Simulation summary

Hf₂GeN (No. 194), -2.4% biaxial strain in the (0001) plane by r²SCAN → N(E) within ~0.2 eV of EF 0.325 states/eV per atom, strain energy 11.85 meV atom⁻¹, average in-plane stress (tensile positive) -5.335 GPa
SrMgZn₃ (No. 119) by AM05+SOC → N(E) within ~0.2 eV of EF 0.549 states/eV per atom
Mo3Rh (Pm-3n) by HSE06 → N(E) within ~0.2 eV of EF 0.742 states/eV per atom
SrSi₂ (strontium disilicide) (No. 164) by OFR2 → N(E) within ~0.2 eV of EF 0.190 states/eV per atom, average band velocity magnitude at EF 6.233 10⁵ m/s, energy difference ΔE with respect to the I41/amd phase 1.18 meV atom⁻¹
Sc₄S (No. 166), at 0.5 GPa by HISS → N(E) within ~0.2 eV of EF 1.028 states/eV per atom
Ti₂ZnN MAX phase, +2% biaxial strain in the (0001) plane, other dimensions held by HSE06 → N(E) within ~0.2 eV of EF 0.328 states/eV per atom, strain energy 13.44 meV atom⁻¹, average in-plane stress (tensile positive) 7.913 GPa
BaTiAs₂ (No. 194) by r²SCAN+SOC → N(E) within ~0.2 eV of EF 0.240 states/eV per atom
PdPtIn₂ (No. 225), on the lattice of PdNiIn2 by PBEsol+SOC → N(E) within ~0.2 eV of EF 0.327 states/eV per atom